DFT results

| crystal | space group | method | B0 [GPa] |
|---|---|---|---|
| Au₃CuSc₄ | P4/mmm | MACE-MPA-0 (machine-learned potential) | 83 |
| F₆FePd | R3̄ | SevenNet-l3i5 (machine-learned potential) | 18 |
| BGaSb₂ | P4̄m2 | optB88-vdW | 59 |
| B₄VW | Pmma | HSE | 332 |